Computed values

Calculations on 2H-WSe2 (P63/mmc) substitutionally doped with silicon to 6.7×10²⁰ cm⁻³ (2.08% of the selenium sites) (layered bulk crystal, periodic neutral dopants, pristine r2SCAN+rVV10 cell, no SOC) with HSE06 on r2SCAN+rVV10 geometries (remark: not checked against measurements) yield an energy of the conduction valley at 0.25 of the way from K to H relative to the band edge (undoped host) of 0.256 eV, a change on doping in the energy of the conduction valley at 0.25 of the way from K to H relative to the band edge of -0.026 eV, a depth of the valence valley at K below the valence band edge (undoped host) of 0.190 eV and a change on doping in the depth of the valence valley at K below the valence band edge of -0.117 eV. Calculations on a freestanding 0.63-nm-thick (10-11)-oriented thin film of Re (#194) (thickness 6 atomic layers, two Re-terminated surfaces, each cut 0.35 Å above the underlying layer, T = 300 K, I ∥ [11-2-3]) with DFT-r2SCAN (remark: not checked against measurements) yield a ballistic conductance per width of 6.90 G₀/nm, a ballistic conductance per cross-sectional area of 0.846 ×10¹⁵ S/m², a ratio to the bulk's ballistic conductance per area of 0.606 and a ratio to the bulk's conductivity (at the same constant relaxation time) of 0.254. Calculations on the Ge_Zr–O_i complex in baddeleyite (ZrO2) (charge +1, spin 1/2, about C1 symmetry, nucleus: O with 1 O at 1.32 Å, 1 Ge at 1.97 Å and 2 Zr at 2.56 to 2.83 Å, part of the defect, 1.32 Å from the atom with the most spin) with DFT-HSE06 yield a principal ¹⁷O hyperfine value (smallest in size) of 38.1 MHz, a principal ¹⁷O hyperfine value (middle in size) of 43.3 MHz, a principal ¹⁷O hyperfine value (largest in size) of -205 MHz and a core-polarization part of the isotropic ¹⁷O hyperfine coupling of 68.4 MHz. Calculations on the Mn_Ga–V_Ga complex in wurtzite GaN (#186) (charge -3, spin 2, about Cs symmetry, nucleus: Ga with 4 N at 1.93 to 1.96 Å, 3.27 Å from the atom with the most spin, mean of 2 alike) with r2SCAN on HSE06 geometries (remark: may be spin-contaminated) yield a quadrupole coupling eQVzz/h of ⁶⁹Ga of -7.17 MHz and a net spin on the atom (in its Voronoi cell) of 0.007 electrons. With optB88-vdW on rev-vdW-DF2 geometries, we obtain for an ordered monolayer of the phosphonic acid C8H19O3P (R-PO(OH)2 → RPO3H* + H*, R = octyl, H* on a surface anion) on bare tetragonal SrTiO3(001), SrO-ended (coverage 3.3 molecules nm⁻², 1 per surface cell) (remark: this kind of calculation missed its lab check; such changes were mostly too negative) a change in work function on coating (the step in the vacuum level, with no band bending) of 1.93 eV. With r2SCAN+rVV10, we obtain for a wurtzite-phase Al0.67Sc0.33N (0001) layer between two grounded Ti-terminated TiN (111) contacts (8 cation planes thick, ordered alloy with zigzag chains of the rarer cation, rock-salt TiN strained to fit the film, abrupt single-domain model, with Nb in place of the metal of the electrode's first plane at its top interface, polarized toward the top interface, planes counted from the interface that the polarization points away from) (remark: not checked against measurements; the electrode is strained by up to 5.6%) an out-of-plane polar cation-anion offset in cation plane 7 of 0.53 Å and an out-of-plane polar cation-anion offset in cation plane 8 of 0.57 Å. Calculations on the recoil ejection of O from the surface of rearranged form of amorphous HfO2 with F (kick along the outward normal to the O atom, which has 2 O-Hf bonds to the surface and lies 2.49 Å below the highest atom, 1.19 nm² cell at 0 K) with DFT-r2SCAN (remark: a learned potential made the glass) yield a mean length of its O-Hf bonds to the surface (before the kick) of 1.94 Å, a Bader charge of the kicked O (before the kick) of -1.23 e and a mean Bader charge of the Hf bonded to it (before the kick) of 2.65 e. Calculations on a free-standing (001) slab of polar orthorhombic (Pca21) Hf0.5Zr0.5O2 with 6 cation layers (polar axis c, Hf and Zr in alternating planes, 1×2 cell, with 2 OH⁻ on the positive face and 2 H⁺ on the negative face, doped with 2 Nd for Hf and 1 O vacancy per 53 Å² cell, dopants in the outermost cation layer at the negative face) with PBEsol on r2SCAN+rVV10 geometries (remark: the same calculation in r2SCAN+rVV10 missed its lab check; the doped film is only metastable with the dopants in the middle; includes a rearrangement of a face with the dopants in the middle) yield a segregation energy from the film's middle (negative if favorable) of -0.479 eV per Nd. With DFT-r2SCAN, we obtain for Al-site P at the commensurate Al3Sc(111)/TiN(111) heterointerface, Ti-terminated on the TiN side (substitutional solute on the Al sublattice at 3.6 Å from the interfacial plane, 0.87 nm² per solute, 1:4 supercell matching, rotation 0°, in-plane strain in TiN of -3.4% and -3.4%) (remark: not checked against measurements; an idealized interface, with no sites tried inside the TiN) a segregation energy from a substitutional site in bulk Al3Sc (negative if bound) of -0.23 eV. With DD-RSH-CAM, we obtain for the point defect Sc_Ti in tetragonal BaTiO3 (remark: the perfect host is probably unstable at 0 K; this charge state isn't settled) a distance from the Sc atom to its nearest neighbour, O (charge +1) of 2.01 Å, a displacement of the Sc atom from the lattice site (charge +1) of 0.08 Å, a distance from the Sc atom to its nearest neighbour, O (charge 0) of 2.05 Å, a displacement of the Sc atom from the lattice site (charge 0) of 0.06 Å, a distance from the Sc atom to its nearest neighbour, O (charge -1) of 2.04 Å and a displacement of the Sc atom from the lattice site (charge -1) of 0.07 Å. Calculations on Ge on C's site next to S on C's site in C (Fd-3m) (charge -1, spin 1/2, about Cs symmetry, nucleus: Ge with 3 C at 1.77 to 1.78 Å and 1 S at 1.98 Å, part of the defect, 2.71 Å from the atom with the most spin) with DD-PBE0 on HSE06 geometries yield a quadrupole coupling eQVzz/h of ⁷³Ge of -13.7 MHz and a net spin on the atom (in its Voronoi cell) of 0.007 electrons. With LDA on rescaled PBEsol geometries, we obtain for the type-B close-packed step edge with a triangular microfacet on the Ti-terminated (111) face of TiN (#225) (not reconstructed, height of one monolayer) (remark: not checked against measurements; the unreconstructed terrace may be unstable against steps; not resolved from the numerical error) a step-step repulsion coefficient A (in an energy per length of A/w² for terraces of width w) of 1058 meV Å. Calculations on Ge3N4 (P63/m) (β-Si3N4-type structure, in shear on (01-10) along [0001], other stresses relaxed) with HSE06 on r2SCAN geometries (remark: on a coarse k-mesh that may miss the band edges) yield a band gap (at r2SCAN's highest stress) of 3.23 eV. With RPBE ΔSCF on r2SCAN+rVV10 geometries, we obtain for a C atom (bonded to 3 H and N; C-N 1.49 Å; one of 5 alike) of intact adsorbed Al(NMe2)3 on bare CoSi2(111) slab whose topmost trilayer is Si–Co–Si (surface coverage 0.91 nm⁻²) (remark: not checked against measurements) a core-level C 1s binding-energy shift (relative to C bonded to 3 H and N in gaseous Al(NMe2)3, after adding the adsorbate-free surface's work function) of -0.46 eV. Calculations on an O atom (neighbours Ga at 1.85 Å (which has 3 O), Ga at 1.85 Å (4 O), In at 2.24 Å (6 O); 2.82 Å from the defect) at interstitial H (charge -1; as H on metal; nearest metals Ga at 1.6 Å, In at 2.0 Å, In at 3.1 Å, In at 3.3 Å and In at 3.4 Å) in amorphous In-Ga-Zn oxide (In:Ga:Zn = 4:1:1) with HSE06 on r2SCAN geometries (remark: such values missed their lab check; a learned potential made the glass; usually not the lowest form at this charge; includes a lasting rearrangement of the glass) yield a quadrupole coupling C_Q of ¹⁷O of 6.70 MHz and a field-gradient asymmetry η of 0.62. Calculations on the reaction O-H* + Ti(OEt)4 → O-Ti(OEt)3* + EtOH (first ligand exchange) on α-cristobalite SiO2(101) slab with 4.9 single Si–OH groups per square nanometer of surface (1.63 nm² supercell) with r2SCAN+rVV10 yield a highest occupied level of the slab (after the step, with any gaseous product gone, relative to vacuum) of -6.73 eV, a lowest unoccupied level of the slab (after the step, with any gaseous product gone, relative to vacuum) of -2.61 eV and a change in the cell's outward dipole (after the step, with any gaseous product gone, from the surface before the step) of 0.39 e Å. Calculations on an N atom (in C4H13N2Si; bonded to 2 H and Si; accepting an H bond from N) of the adsorbed product of the step N-SiH2(NHtBu)* + NH2 → N-SiH(NH2)(NHtBu)* + H (earlier: SiH2(NHtBu)2 binds at N-H and loses NHtBu as tBuNH2) on β-Si3N4 (0001) facet functionalized with NH2 at 6.0/nm² and NH at 6.0/nm² (surface coverage 0.67 nm⁻²) with r2SCAN ΔSCF on r2SCAN+rVV10 geometries (remark: not checked against measurements; the product may have lower forms) yield a core-level N 1s binding-energy shift (relative to N bonded to H, C and Si in gaseous SiH2(NHtBu)2) of -0.78 eV, an initial-state part of the N 1s shift (relative to N bonded to H, C and Si in gaseous SiH2(NHtBu)2) of -0.33 eV and a final-state (screening) part of the N 1s shift (relative to N bonded to H, C and Si in gaseous SiH2(NHtBu)2) of -0.45 eV. With PBEsol ΔSCF on r2SCAN+rVV10 geometries, we obtain for a W atom (in C10H24N3W; bonded to 3 N, and to Mo of the surface) of reacted W(NtBu)2(NMe2)2 (split into C10H24N3W (on Mo) and C2H6N (on Mo)) on clean Mo(110) surface (surface coverage 0.65 nm⁻²) (remark: its lab check passed, but had no case like this; its calibration, in a metal, may not carry over; other products may be lower; less sure for a transition metal in a compound) a core-level W 4f7/2 binding energy (from the Fermi level, calibrated to one measured line) of 31.83 eV. With r2SCAN+rVV10, we obtain for the band of the torsion of CH3 bonded to Si (mixed with the skeletal bend at Si bonded to three C and O; 2 modes per cell) at the reacting site after the step O-H* + SiMe3(NMe2) → O-SiMe3* + HNMe2 on 4H-SiC(0001) with one Si–OH bond at every outermost Si atom (cell area 1.0 nm²) (remark: an idealized termination; the product may have lower forms; less sure, as it couples to atoms that were held) a share of the named motion in the band of 70 %. With r2SCAN+rVV10, we obtain for one He atom on free-standing monolayer h-BN with a 16-atom hole (four rings, fused as in pyrene) whose 10 rim atoms each carry one H (the relaxed defect's two sides differ, and one is called the upper) (remark: r2SCAN+rVV10 missed its lab check on the few such cases measured) an adsorption energy (in its physisorption well on the upper side, negative if bound) of -0.014 eV. Calculations on the reaction SiHCl3* → SiHCl2* + Cl* on Si-terminated tetragonal MoSi2(112) precovered with 14.5 F per nm² (1.24 nm² cell) with r2SCAN+rVV10//rev-vdW-DF2 (remark: not checked against measurements; the surface itself rearranges; the layer rearranges into a higher form than its reference, and a lower one may exist; an adsorbed state may be short-lived; the layer has a lower arrangement that the search missed; may include a further rebuilding of the surface) yield a reaction energy (each species adsorbed separately) of 0.41 eV. With DFT-r2SCAN, we obtain for the O_As–O_As complex in cubic GaAs (charge +2, C2v symmetry, local vibrational mode: the 3rd highest of 6, shared by the defect's O and O) a share of the mode's kinetic energy (on one of the defect's two O) of 0.46, a share of the mode's kinetic energy (on the other of the defect's two O) of 0.45, a share of the mode's kinetic energy (on a Ga 1.99 Å from the defect's O) of 0.03 and an angle of the motion from a ⟨111⟩ direction (for one of the defect's two O) of 23 degrees. Calculations on Ru48Mo12N40 as a non-crystalline solid (from a melt-quench simulation) with r2SCAN on PBEsol geometries (remark: some light atoms bonded to each other; not fully relaxed; a learned potential made the glass) yield a density of states at the Fermi level of 0.58 states/(eV atom). Calculations on the point defect Ni_Ti in rutile TiO2 (spin-polarized, total moment 0 μB at charge state 0 and 1 μB at charge state -1) with HISS (remark: the same atoms are lower as another defect; the spin is unsure; a lower electronic state was found; depends on the cell's size; such values missed their lab check) yield an emission width at 0 K (electron capture at charge 0) of 0.58 eV.